Within CCSD(T)//PBE0-D3(BJ), the gas-phase reaction Al(N(CH3)2)F2 → AlF2 + N(CH3)2 (remark: not checked against measurements) is found to have a ΔH_r(T = 298 K) of 394.7 kJ mol⁻¹. Within rev-vdW-DF2, Mg(C5H5)2(s) (molecular crystal, SG P21/c, 2 f.u./primitive cell, hypothetical packing modeled on the Fe analog) is found to have an average Mg–C bond length of 2.326 Å, a closest approach of carbon and hydrogen atoms in different molecules of 2.72 Å, a nearest H–H distance between neighbouring molecules of 2.30 Å, a nearest C–C distance between neighbouring molecules of 3.55 Å and a closest approach of magnesium and carbon atoms in different molecules of 4.37 Å. an interstitial H atom beneath the C54-TiSi2(111) surface with Si termination (axes a < b < c, 1.5 H atoms/nm², most stable site up to 2.15 Å deep) was studied in rev-vdW-DF2 (remark: the clean surface is partly reconstructed), where its largest host-lattice atomic displacement u_max equals 0.54 Å and its host strain energy E_strain equals 0.41 eV. Within rev-vdW-DF2//r2SCAN+rVV10, bis(cyclopentadienyl)ruthenium adsorbed on TiN(100) (clean surface) (1.16 nm² periodic slab model) (remark: not checked against measurements) is found to have an adsorption energy for molecular (undissociated) adsorption, negative if favorable of -0.61 eV. P42/nmc tetragonal Hf0.5Zr0.5O2, Gd on 18.8% of cation sites, compensating O vacancies on 4.69% of O sites (no applied stress, one SQS realization with cell contents Hf13Zr13Gd6O61) was studied in r2SCAN+rVV10 (remark: this method missed its lab check; the tetragonal cell is distorted, and is tetragonal only on average; nearer to cubic than to tetragonal), where its mean strain-clamped static permittivity, electronic plus ionic equals 30.1, its smallest principal static relative permittivity, strain-clamped equals 26.6, its intermediate principal low-frequency dielectric constant at constant strain, ionic plus electronic equals 29.4 and its largest principal static dielectric constant at fixed strain equals 34.3. The reaction SiH2Cl2(g) + H* → SiHCl2* + H2(g) (exchange with a surface group; the two bonds swap partners) at a surface Ge atom on Ge(110)-H surface (1.36 nm² simulation cell) was studied in transition-state theory on ωB97M-V//r2SCAN+rVV10 with a CCSD(T) cluster correction (remark: not checked against measurements), where its log10 r (r in s⁻¹ per free site), from the gas phase at 1 Torr and 300 °C equals -18.4, its log10 r (r in s⁻¹ per free site), from the gas phase at 1 Torr and 400 °C equals -15.4, its log10 r (r in s⁻¹ per free site), from the gas phase at 1 Torr and 500 °C equals -13.1, its log10 of the rate constant in s⁻¹ from the adsorbed state at 300 °C equals -9.6, its log10 of the rate constant in s⁻¹ from the adsorbed state at 400 °C equals -6.4 and its log10 of the rate constant in s⁻¹ from the adsorbed state at 500 °C equals -4.0. Within r2SCAN meta-GGA, F on S's site next to interstitial H in 2H-MoS2 (space group P63/mmc) (2H polytype, at the measured lattice, charge 0, Cs symmetry, atom: the defect's F, with 1 H, 2 Mo and 2 S as neighbours) is found to have a maximum eigenvalue of the atom's 3×3 on-site Hessian block (all other atoms frozen) of 8.78 eV/Å², a self-force constant along the middle principal axis with the rest of the lattice frozen of 7.97 eV/Å² and a smallest eigenvalue of the on-site force-constant matrix with all other atoms held fixed of 6.89 eV/Å². Within HSE06 on r2SCAN geometries, an In atom (neighbours O at 2.14, 2.20, 2.23 and 2.39 Å; nearest metal Zn at 3.21 Å; 1.85 Å from the defect) with the most spin in its sphere at an O vacancy (charge +1; the missing O was bonded to 1 In, 1 Ga and 1 Zn; nearest metals In at 1.9 Å, Zn at 2.3 Å, Ga at 2.6 Å, In at 3.0 Å and In at 3.2 Å) in non-crystalline In–Ga–Zn oxide with [In]:[Ga]:[Zn] = 2:3:1 (remark: a learned potential made the glass; this form is never the stable one in HSE06) is found to have a s-projected atomic spin population (PAW sphere) of 0.245 electrons, an α minus β p-electron population in the atom's PAW sphere of 0.095 electrons and a spin-up minus spin-down d occupation in the atom's PAW sphere of 0.001 electrons. The ligand transfer F* + SiCl2(CH3)2 → Cl* + SiFCl(CH3)2, which hands Cl to a top Al atom (originally bonded to 4 F and 2 O) on amorphous AlOF (in-plane supercell area: 1.39 nm2) was studied in HSE06-D3(BJ)//r2SCAN+rVV10 (remark: not checked against measurements; one site of one small amorphous model; the starting site has a lower form), where its adsorption energy of the reactant in the initial state, negative when bound equals -0.90 eV, its reaction energy from the separated reactants to the separated products equals -0.18 eV, its energy of reaction from the isolated reactants to the adsorbed products, without desorption equals -1.35 eV and its energy to desorb the gaseous product equals 1.17 eV. the step in which adsorbed CH3CH(CH)NC(CH3)N and adsorbed O react to give adsorbed CH3CH(C)NC(CH3)N and adsorbed OH on Co(0001) was studied in rev-vdW-DF2, where its stretched C-H bond length in the TS geometry (bond breaking) equals 1.43 Å, its d_TS(H-O), forming bond equals 1.25 Å, its rigid-slab imaginary frequency at the first-order saddle point, given as a positive number equals 1601 cm⁻¹, its total net Bader charge of the adsorbed species in the TS geometry equals -2.11 e and its ZPE correction to E_a,fwd equals -0.14 eV. the elementary step MoF* + H* → Mo* + HF* on Mo5Si3(110) with Si termination was studied in harmonic transition-state theory on r2SCAN+rVV10//rev-vdW-DF2 (remark: the same calculation in rev-vdW-DF2 missed its lab check on barriers; the saddle is only one stage's, and another may be higher; DFT didn't follow the whole path; the saddle is mainly another motion than the bond's breaking), where its 200 °C forward rate constant per site at unit coverages, log10(k/s⁻¹) equals -12.5, its 300 °C forward rate constant per site at unit coverages, log10(k/s⁻¹) equals -7.7, its 400 °C forward rate constant per site at unit coverages, log10(k/s⁻¹) equals -4.4 and its base-10 logarithm of the per-site reverse rate constant in s⁻¹ at 300 °C and unit coverages equals 13.0. the gas-phase ligand exchange SiH(CH3)3 + AlH3 → SiH2(CH3)2 + AlH2(CH3) was studied in CCSD(T)//ωB97X-D3(BJ) (remark: not checked against measurements), where its 298 K activation enthalpy for the singlet channel measured from the separated-reactant asymptote equals 82.7 kJ mol⁻¹. one Se atom on free-standing graphene with a six-atom hole (one ring) whose 6 rim atoms are replaced by N (where it lands) was studied in r2SCAN+rVV10, where its distance from the centre plane of the sheet equals 0.07 Å, its Bader net charge Q_Se equals 0.63 e, its magnetic moment in the PAW sphere of Se equals 0.33 μB, its distance d(Se–N) from the guest Se to the sheet's closest N equals 1.92 Å, its maximum displacement of the membrane atoms equals 0.10 Å and its total magnetization equals 0.99 Bohr magnetons. Within ωB97M-V//r2SCAN+rVV10 with a CCSD(T) cluster correction, the etch step (*Si)2(*SiH)SiH + HF(g) + H2O(g) → (*Si)2SiHF + *SiH2 + H2O(g) (HF breaking the Si-Si dimer bond, with H2O as the proton's relay) on Si(100)-(2×1) slab fully H-capped at the dimers, one H per dimer atom (in-plane supercell area: 1.18 nm2) (remark: not checked against measurements) is found to have an E_ads of both molecules together before reaction (negative if bound) of -0.61 eV, a reaction energy from the separated reactants to the separated products of -1.21 eV, an energy of reaction from the isolated reactants to the adsorbed products, without desorption of -1.46 eV and an energy to desorb the gaseous product of 0.25 eV. Within HSE06 ΔSCF on r2SCAN geometries, a Zn atom (neighbours O at 1.96, 2.01 and 2.03 Å; H at 1.67 Å; nearest metal Zn at 2.83 Å; 1.67 Å from the defect) at an O vacancy holding one H (charge +1; as H on metal; the missing O was bonded to 1 In and 3 Zn; nearest metals Zn at 1.9 Å, Zn at 1.9 Å, Zn at 2.5 Å, In at 2.7 Å and In at 3.3 Å) in amorphous In-Zn oxide (In:Zn = 1:3) (remark: not checked against measurements; a learned potential made the glass; the structure isn't a minimum in HSE06; without the cell's charged background, about 0.2 eV higher per unit of positive charge) is found to have a ΔE_B(Zn 2p) with respect to the pristine-film Zn average of 0.45 eV. A C atom (bonded to O and Co, and to Ir of the surface) of intact adsorbed CoCp(CO)2 on Ir(111)-(2×2) with 0.25 ML of O in fcc sites (θ = 0.98 nm⁻²) was studied in r2SCAN ΔSCF on r2SCAN+rVV10 geometries (remark: its lab check passed, but had no case like this; partly dissociated, with a bond stretched by over 18%; at best metastable, as a reacted form is lower; a bond of the surface opens), where its C 1s core-electron binding energy (CEBE) from E_F on a scale anchored to one measured line equals 285.68 eV.